Simulation summary

Within transition-state theory on rev-vdW-DF2//r2SCAN+rVV10, the reaction N-H* + HfI4 → N-HfI3* + HI on amorphous Si₃N₄ with 4.3×10¹⁴ cm⁻² NH₂ and 4.3×10¹⁴ cm⁻² NH (1.16 nm² surface unit cell, gas-phase pressure of 10 Pa) (remark: this method missed its lab check on sticking probabilities; includes a surface proton's move; its edge-sharing tetrahedra may be unusually reactive; one patch of a glass that a learned potential made; other bonds change too; the adsorbed by-product has given its proton to another atom; the slab has a lower form) is found to have a log10 of the site-normalized net reaction rate in s⁻¹ at 150 °C, with competing channels neglected of 0.8, a log10 of the site-normalized net reaction rate in s⁻¹ at 250 °C, with competing channels neglected of 2.8, a log10 of the site-normalized net reaction rate in s⁻¹ at 350 °C, with competing channels neglected of 3.7 and a log10 of the site-normalized net reaction rate in s⁻¹ at 450 °C, with competing channels neglected of 3.7.

adsorbed atomic Mo on Si-terminated Mo₃Si(110) was studied in r2SCAN+rVV10//rev-vdW-DF2 (remark: the same calculation in rev-vdW-DF2 missed its lab check), where its formation energy, Mo(s) reference equals 1.27 eV.

the decomposition of chemisorbed or physisorbed CH₃C(CH)NCCHN to surface-bound CH₃C(C)NCCHN and H on Al/Co-terminated CoAl(110) was studied in r2SCAN+rVV10//rev-vdW-DF2 (remark: the same calculation in rev-vdW-DF2 missed its lab check; the energy of spin polarization is rev-vdW-DF2's; the slab's lower magnetic state isn't used), where its forward activation barrier from the adsorbed reactant equals 0.45 eV.

Within LAK on r2SCAN geometries, an In atom (neighbours O at 2.04, 2.07, 2.11, 2.15 and 2.31 Å; nearest metal Ga at 3.03 Å; 5.08 Å from the defect) at an O vacancy (charge +1; the missing O was bonded to 2 In and 1 Ga; nearest metals In at 2.0 Å, In at 3.0 Å, Ga at 3.1 Å, Ga at 3.2 Å and Ga at 3.3 Å) in a-InGaO (In:Ga = 1:1) (remark: a learned potential made the glass; this form is never the stable one in HSE06) is found to have an atomic s spin population ρ_s in the PAW sphere of 0.004 electrons, a spin-up minus spin-down p occupancy of the atom's PAW sphere of 0.002 electrons and a spin-up minus spin-down d occupation in the atom's PAW sphere of 0.001 electrons.

Within TASK on r2SCAN geometries, diamond (Fd-3m) with 0.781% of the C atoms replaced by N (1.4×10²¹ cm⁻³) (ordered doping, neutral 3m-symmetry centers, lattice parameters constrained to undoped r2SCAN values, excluding spin-orbit coupling) (remark: not checked against measurements) is found to have a change in VBM energy due to doping, with the host atom cores as reference of -0.016 eV, a spectral weight P_Km(k) of the valence band edge state of 97 %, a N contribution to the valence band maximum of 2.0 %, a VB edge exchange splitting (minority spin minus majority spin) of 0.028 eV, a doping-induced conduction band edge shift (aligned at the host cores) of -0.059 eV and an unfolded spectral weight of the conduction band minimum of 81 %.

Within DFT-r2SCAN, an In atom (neighbours O at 2.06, 2.16 and 2.20 Å; H at 1.70 Å; nearest metal Zn at 3.02 Å; 1.7 Å from the defect) at an O vacancy holding two H (charge 0; as two H on metals; the missing O was bonded to 3 In and 1 Ga; nearest metals Ga at 1.8 Å, In at 2.3 Å, In at 2.7 Å, In at 2.7 Å and In at 3.4 Å) in amorphous In-Ga-Zn oxide (In:Ga:Zn = 3:1:1) (remark: not checked against measurements; a learned potential made the glass; with the core hole its sign may differ) is found to have a ΔE_B(In 1s, initial state) with respect to the pristine-film In average of 0.11 eV and an initial-state In 1s core-level binding energy shift relative to the same atom in the defect-free structure of -0.40 eV.

Within DFT-HSE06, interstitial H next to interstitial H in rutile TiO2 (space group P42/mnm) (charge +1, spin 1/2, about C1 symmetry, nucleus: Ti with 6 O at 1.87 to 2.03 Å, 2.87 Å from the atom with the most spin) (remark: not checked against measurements; this charge is never the stable one) is found to have a ⁴⁷Ti quadrupolar coupling constant of 16.6 MHz and an EFG asymmetry parameter η of 0.23.

One N2 molecule in amorphous Si₃₆F₈O₆₈ representing fluorosilicate glass (SiOF) with 7 at.% F (lowest-energy interstitial site of one cell, centre 3.04 Å from the nearest pristine host atom, shortest contact with the host N···F 3.05 Å) was studied in r2SCAN on r2SCAN+rVV10 geometries (remark: not checked against measurements; the glass is a bond-switching model), where its solution energy E_sol (gas-phase reference, negative = bound) equals -0.04 eV.

interstitial H in a TaN(001)/a-HfO₂/TaN(001) stack with an excess of 4.8 O per nm² (at interface 1, 9.6 Å from the electrode's outer plane, in amorphous HfO₂, 8.0×10¹³ per cm²) was studied in DFT-HSE06 (remark: one site in one model), where its stable charge state for E_F at the electrode Fermi level equals -1 e, its defect-to-electrode electron transfer (Bader charge analysis) equals -0.44, its closest-neighbor bond length of the H atom, to Hf equals 1.95 angstrom and its net Bader charge of the H atom equals -0.56 e.

Within DFT-r2SCAN, an O atom (bonded to 3 Ga at 1.85 to 1.95 Å) in amorphous In-Ga oxide (In:Ga = 1:5) (defect-free, quenched sample 2) (remark: such values missed their lab check; a learned potential made the glass) is found to have a ¹⁷O QCC (C_Q) of 5.68 MHz and an EFG asymmetry parameter η of 0.28.

Within transition-state theory on optB88-vdW//r2SCAN+rVV10, the reaction O-H* + Ru(EtCp)2 → O-Ru(EtCp)* + EtCpH (Ru(EtCp)2 = bis(ethylcyclopentadienyl)ruthenium) at a full inhibitor layer of aniline (bound by aniline + OH* → C6H6N* + H2O; 3.6 per nm²), less one molecule per cell, on wz-CoO(0001) with 5.7 bridging OH nm⁻², as a model of the native oxide on cobalt (1.40 nm² surface unit cell, gas-phase pressure of 10 Pa) (remark: not checked against measurements; the reference layer relaxed to a lower form; this method nearly closes the oxide's gap; with estimated vibrations) is found to have a log10 of the site-normalized net reaction rate in s⁻¹ at 150 °C, with competing channels neglected of -23.4, a log10 of the site-normalized net reaction rate in s⁻¹ at 250 °C, with competing channels neglected of -18.3 and a log10 of the site-normalized net reaction rate in s⁻¹ at 350 °C, with competing channels neglected of -15.5.

Within r2SCAN with HSE06 band edges + a polaron self-interaction correction, Zn on In's site in InAl7N8 (space group Cm) (an ordered alloy) (remark: this method missed its lab check on levels) is found to have a ZPL of the conduction-band-to-defect transition (initial charge state 0) of 3.32 eV, a d_FC (electron capture, initial charge state 0) of 0.53 eV, an average phonon energy ⟨ħω⟩ for electron trapping at a defect of charge 0 of 76 meV, a Huang–Rhys factor (lower bound) for electron capture in the 0 charge state of 6.9, a classical NMP barrier (e⁻ capture, initial charge state 0) of 3.71 eV and an emission FWHM at room temperature for electron capture in charge state 0 of 0.50 eV.

A Zn atom (bonded to 4 O at 1.89 to 2.09 Å) in low-density a-InGaZnO₄ (ρ = 4.75 g/cm³) (pristine structure from quench run 8) was studied in LAK on r2SCAN geometries (remark: such values missed their lab check; a learned potential made the glass), where its electric quadrupole interaction constant C_Q(⁶⁷Zn) equals 25.7 MHz.

Within r2SCAN+rVV10, a C atom (in C9H17HfN2O3; bonded to H, 2 C and Hf; one of 5 alike) of the adsorbed product of the step O-Hf(C5H5)(NMe2)2* + O3 → O-Hf(C5H5)(NMe2)(NMeCH2-OOOH)* (earlier: HfCp(NMe2)3 binds at O-H and loses NMe2 as HNMe2) on (101) face of alpha-cristobalite SiO₂ carrying 4.9 hydroxyls per square nanometre as single silanols (coverage 0.61 × 10¹⁴ cm⁻²) (remark: the product may have lower forms) is found to have a carbon–hydrogen bond length of 1.08 angstrom, a lower end of the C–C bond-length range of 1.41 angstrom, a length of the longest carbon–carbon bond of 1.42 angstrom, a carbon–hafnium bond length of 2.48 angstrom and a height above the topmost non-hydrogen atom of the adsorbate-free surface of 2.7 angstrom.

a random zinc-blende InP0.75As0.25 alloy was studied in DFT-r2SCAN, where its cell parameter a equals 5.957 angstrom, its mean As-In bond length equals 2.628 angstrom and its mean In-P bond length equals 2.564 angstrom.

Within r2SCAN ΔSCF, the O atom (of those within 4 Å) whose 1s level changes most at an O vacancy (charge 0) in amorphous In-Ga-Zn oxide (In:Ga:Zn = 10:1:1) (remark: not checked against measurements; a learned potential made the glass; most sites may ionize in a larger cell; some sites include a lasting rearrangement of the glass) is found to have an average O 1s binding energy shift of 14 sites with respect to the O average in the defect-free film of 0.09 eV, a lowest O 1s core-level shift among 14 sites, relative to the mean O 1s binding energy of the defect-free film of -0.57 eV, an O 1s chemical shift with respect to the average O 1s binding energy in the defect-free film, highest of 14 sites of 0.55 eV, an intersite spread in the chemical shift of the O 1s photoelectron binding energy (1σ, 14 sites) of 0.40 eV, an O 1s core-level shift (CLS) from the mean O 1s binding energy of the defect-free film, averaged over the 3 sites with 2 In and 1 Ga nearest neighbours of 0.37 eV and a mean O 1s core-level binding-energy shift over the 5 sites bonded to 4 In (relative to the O mean in the defect-free film) of 0.02 eV.

A vacancy of Ti in tetragonal SrTiO3 (space group I4/mcm) (charge -3, spin 1/2, about C1 symmetry, nucleus: O with 2 Ti at 1.90 to 2.06 Å and 3 Sr at 2.68 to 2.83 Å, 5.12 Å from the atom with the most spin) was studied in PBEsol on HSE06 geometries (remark: this charge is never the stable one; some of the distortion may be the host's own), where its isotropic hyperfine parameter a for ¹⁷O equals -3.26 MHz, its uniaxial hyperfine constant b of the oxygen-17 nucleus (A∥ = a + 2b) equals -6.32 MHz, its e²qQ/h for ¹⁷O equals -0.91 MHz and its Voronoi atomic spin population ρ equals 0.041 electrons.

An O atom (bonded to H and C; donating an H bond to F) of intact adsorbed HCOOH on amorphous Al₂O₃ with a surface fluorine density of 7.2 nm⁻² (coverage 0.90 × 10¹⁴ cm⁻²) was studied in r2SCAN ΔSCF on r2SCAN+rVV10 geometries (remark: not checked against measurements; one small patch, and a learned potential made the glass; the surface is metastable, as it has a lower form; less sure, as electrons probably drifted into a level that the hole pulls down), where its O 1s core-electron binding energy shift (ΔCEBE) relative to the O with bonded neighbours H and C in HCOOH vapour equals 0.65 eV and its final-state (screening) part of the O 1s shift (relative to O bonded to H and C in gaseous HCOOH) equals -1.17 eV.

Within r2SCAN-D4//ωB97X-D3(BJ), gas-phase NO₃ fragmenting into NO₂ and atomic oxygen (parent molecule: the neutral radical of the nitrato ligand) (remark: not checked against measurements) is found to have an energy required to break the bond at T = 0 K of 2.47 eV.

An In atom (bonded to 5 O; 3.70 Å from the defect) at an O vacancy holding one H (charge -1; as H on metal; the missing O was bonded to 1 In and 3 Zn; nearest metals Zn at 1.5 Å, Zn at 2.0 Å, Zn at 2.1 Å, In at 2.1 Å and In at 3.5 Å) in a-InZnO (In:Zn = 1:3) was studied in DFT-r2SCAN (remark: not checked against measurements; a learned potential made the glass; it may ionize in a larger cell; metals trap two of the electrons, and in HSE06 such forms are almost never as stable as charge +1; without the cell's charged background, about 0.2 eV higher per unit of positive charge; with the core hole its sign may differ), where its ΔE_B(In 1s, initial state) with respect to the pristine-film In average equals 0.28 eV and its initial-state In 1s core-level binding energy shift relative to the same atom in the defect-free structure equals -0.15 eV.

Within PBEsol on r2SCAN geometries, Zn in solid solution in TiSi₂ (space group Fddd) (chemical potentials bounded by the elemental phases or spontaneous vacancy formation, competing compounds not considered) (remark: the same calculation in r2SCAN missed its lab check) is found to have a Q (V_Si mechanism, equilibrium, Ti-rich, from the most stable site) of 2.61 eV and an activation energy for Si-vacancy-mediated diffusion at equilibrium under Si-rich conditions, referenced to the most stable site of 3.61 eV.

Cleavage through a sheet of Sb on Co sites in the (0001) plane of Co (space group P63/mmc) (4.78 Sb per nm² or 1 per 4 primitive cells of the plane, neutral cell, cut between atomic planes 1.98 Å apart) was studied in DFT-PBEsol (remark: not checked against measurements), where its relaxed W_sep (total for the two surfaces) equals 3.38 J/m2.

The reaction GeH4(g) → GeH3* + H* (dissociative adsorption) at the two atoms of one dimer (bare Ge and bare Ge) on adsorbate-free Si(001)-(2×1) (in-plane supercell area 2.36 nm²) was studied in transition-state theory on rev-vdW-DF2//r2SCAN+rVV10 (remark: r2SCAN+rVV10 missed its lab check on barriers), where its log10 of the reaction rate per free site in s⁻¹ from the gas at 1 Torr and 400 °C equals 0.7, its log10 of the reaction rate per free site in s⁻¹ from the gas at 1 Torr and 600 °C equals 1.3, its log10 of the reaction rate per free site in s⁻¹ from the gas at 1 Torr and 800 °C equals 1.7, its log10 of the reaction rate per free site in s⁻¹ from the gas at 1 Torr and 1000 °C equals 2.1, its log10 of the rate coefficient in s⁻¹ for crossing the barrier out of the adsorbed state at 400 °C equals 7.7 and its log10 of the rate coefficient in s⁻¹ for crossing the barrier out of the adsorbed state at 600 °C equals 8.8.

cation-deficient rocksalt AlN with 12.5% Hf and 4.17% compensating vacancies on the cation sublattice (stress-free, Al₄₀Hf₆N₄₈ SQS supercell, one configuration) was studied in r2SCAN+rVV10, where its average AIM (Bader) charge of Al equals 2.54 e, its average AIM (Bader) charge of Hf equals 2.41 e and its average AIM (Bader) charge of N equals -2.41 e.

Within DFT-r2SCAN, C1 (CaF2-type) CoSi₂ with W substituted on Si sites at the Σ11 (113)[11̄0] symmetric tilt grain boundary (1 solute atom per 0.94 nm²) (remark: not checked against measurements; the host has moments that may be an artifact; the fracture surfaces are metastable) is found to have a ΔW_sep per solute atom (Rice-Wang), solute at the most stable site of either fracture surface, negative for embrittlement of -0.30 eV, a ΔW_sep per unit area with the solute on its preferred fracture surface, at the most stable site of -0.05 J/m2 and a segregation energy at the free surface for the solute in its preferred site on either fracture surface, zero at a substitutional site in bulk CoSi₂ (negative = segregates) of -0.57 eV.

Within ωB97X-D3(BJ), the vapor-phase oxidative addition (OA) step Pt(PF₃)₃ + H₂ → PtH₂(PF₃)₃ is found to have a ΔS_TS (298 K, 1 bar, singlet, step 2 of 2, vs. separated reactants) of -103.9 J/(mol K) and a ΔE_ZPE (separated reactants → transition state of singlet step 2 of 2) of 7.3 kJ mol⁻¹.

Within DD-PBE0, a peroxide defect formed by hole self-trapping (charge state +2) in amorphous In-Ga-Zn-O (In:Ga:Zn = 2:3:1) (within a few Å of an O site at E_V, initially d(O–Ga) = 1.86 Å, d(O–Zn) = 1.88 Å and d(O–In) = 2.06 Å) (remark: a learned potential made the glass; not checked against measurements, and a related check on crystals missed; one site in one model; includes a lasting rearrangement of the glass) is found to have a transition level ε(2+/0) measured down from the CBM of 2.35 eV and a transition level ε(2+/0) measured from the VBM of 1.27 eV.

Within r2SCAN+rVV10, an anatase cell of 8 TiO₂ units with 6 of its titanium atoms replaced by zirconium (one SQS supercell relaxed to zero stress, P1̄ symmetry, parent anatase axes, a ≤ b) (remark: not checked against measurements; from finite fields, so perhaps 2-3% low) is found to have an ion-clamped dielectric constant in the a direction of 4.61, an ε_∞ (E ∥ b) of 4.64 and an ε_∞ (E ∥ c) of 4.36.

Within PBE0-D3(BJ)//ωB97X-D3(BJ), the gas-phase dissociative electron attachment e⁻ + TaCl4(acac) → TaCl3(acac) + Cl⁻ (acac: acetylacetonato) (remark: not checked against measurements) is found to have an E_th (thermochemical, 0 K) of 0.12 eV.

Within RPBE//rev-vdW-DF2, the SiF₄ adsorbate on a tetragonal MoSi₂(112) slab with Si termination and a pre-existing F adlayer of 14.5 atoms nm⁻² (slab cell with a surface area of 1.24 nm²) (remark: the same calculation in rev-vdW-DF2 missed its lab check on clean surfaces; the surface itself rearranges; the layer rearranges into a lower form than its reference; the layer has a lower arrangement that the search missed; may include a further rebuilding of the surface) is found to have an adsorbate binding energy (negative = attractive) of 0.09 eV and a ΔΔE_ads vs. clean surface (positive = weaker binding) of 0.02 eV.

Within LC-ωPBE-D3(BJ)/SMD//B3LYP-D4 with no outer waters, the aqueous equilibrium [Ga(C3H4N2)(H2O)5]³⁺ + C3H4N2 ⇌ [Ga(C3H4N2)2(H2O)4]³⁺ + H2O (ligand, in any protonation state: imidazole) (remark: the same calculation in ωB97M-V/SMD missed its lab check; the method's mean absolute error on like measurements is 8.8 log units) is found to have a lg K for complex formation at 25 °C of 6.7.

Within r2SCAN ΔSCF on r2SCAN+rVV10 geometries, a C atom (bonded to H and 2 C, and to Mo of the surface; C-C 1.44 to 1.46 Å, C-surface Mo 2.20 Å; one of 3 alike) of intact adsorbed PhSH on clean Mo(110) (coverage 0.89 × 10¹⁴ cm⁻²) (remark: its lab check passed, but had no case like this; at best metastable, as a reacted form is lower) is found to have a C 1s core-electron binding energy (CEBE) from E_F on a scale anchored to one measured line of 284.07 eV.